Calculated properties

rhodium sulfide (Rh2S3) (#167) by HSE => calculated min. direct gap 1.43 eV [experimental value: Rh2S3 (orthorhombic, Pbcn): band gap = 0.8 eV (thermal gap)]
barium palladium sulfide (BaPd2S4) (#11) by r²SCAN => calculated band gap E_g 1.1 eV
indium tin oxide (In2SnO4) (#14) by r2SCAN+rVV10 => density ρ 6.08 g cm⁻³, ΔE vs. competing phases 164 meV per atom, cohesive energy (E_coh) 4.50 eV per atom
strontium oxide (Sr4O3) (#221) by r²SCAN => average volume per atom 21 Å³/atom